* Sc4AgHg2In (R-3m): PET-OMat-S (machine-learned potential) mean atomic volume 21.7 Å³/atom